DFT-r2SCAN run on Ni20Sn3B6 (Fm-3m) finished: decomposition energy (negative if stable) = 9 meV per atom, DOS(EF) = 0.65 per eV per atom
DFT-r2SCAN run on Ta3VSb12O32 (P1) finished: decomposition energy (negative if stable) = 13 meV per atom